Simulation summary

## ScNi2Pd4 (space group P2_1/m), (010) surface plane
r2SCAN results
work function: 4.5 eV

## vanadium phosphide (VP) (space group I4_1md), (110) surface plane
r2SCAN results
work function: 4.2 eV